Computed values

With r2SCAN+D3(BJ), we obtain for Mo₄SSe₇ in Pm (-1.5% biaxial strain parallel to (001)) (remark: doubtful) an electron effective mass of 0.53 m_0. With LDA, we obtain for Mo₂SeTe₃ in P3m1 an electron effective mass of 0.52 m_0. Calculations on Zn₂CdMgO₄ in P3m1 (under uniaxial strain of +1.5% in the [11-20] direction) with GGA-PBEsol yield an electron effective mass of 0.14 m_0. With GLLB-SC, we obtain for ZnCd₂S₂Se in P3m1 (+0.75% biaxial strain parallel to (0001)) an electron effective mass of 0.15 m_0. With GGA-PBEsol, we obtain for BaPbHf2O6 in P4/mmm (+3.6% shear strain between [100] and [001]) an electron effective mass of 0.85 m_0. With GGA-PBEsol, we obtain for ScBiAu₂O₄ in P-3m1 (fixed Au₂BiGaO₄ cell) an electron effective mass of 0.38 m_0. With GFN1-xTB (tight binding), we obtain for AlB₇N₄P₄ in Pmm2 an electron effective mass of 0.33 m_0. With GLLB-SC, we obtain for Ba2ZrTiO6 in Pmm2 (-2.25% biaxial strain in the (001) plane) an electron effective mass of 1.06 m_0. Calculations on MgAl4GeN6 in Cm with GGA-PBEsol yield an electron effective mass of 0.29 m_0. With GGA-PBE, we obtain for Ag₃AsSe₃ in R3c (-3% biaxial strain parallel to (0001)) an electron effective mass of 0.35 m_0. Calculations on SiGe₃S₈ in C2 with GGA-PBEsol yield an electron effective mass of 0.56 m_0. Calculations on zinc-blende ZnO (+3.6% [001]/[110] shear strain) with r²SCAN yield an electron effective mass of 0.18 m_0. Experimentally, unstrained ZnO (wurtzite, P63mc) has an electron mass of 0.27 m_e. With GGA-PBE, we obtain for YLaO₃ in P3m1 an electron effective mass of 1.02 m_0. With r²SCAN, we obtain for SnWO5 in Cc (at 2 GPa) (remark: doubtful) an electron effective mass of 1.39 m_0. Calculations on TiZrCa₂O₆ in P4/mmm with GGA-PBE (remark: doubtful) yield an electron effective mass of 0.67 m_0. Calculations on Rb₂Te in P6₃/mmc (P = 6 GPa) with vdW-DF-cx yield an electron effective mass of 0.27 m_0.